DFT results

rev-vdW-DF2//r2SCAN+rVV10 gives HexSH adsorbed on α-cristobalite SiO2(101) with 2.4 OSiMe3 and 2.4 OH per nm² (not dissociated, surface concentration 0.61E14 cm-2) (remark: not checked against measurements; one of several forms of this termination) an adsorption energy E_ads (negative = exothermic) of -0.57 eV.